Calculated properties

TiBr2 (P-3m1, #164); rev-vdW-DF2 (remark: has imaginary modes; open d shells are described poorly without a U); V/N 23.4 Å³ per atom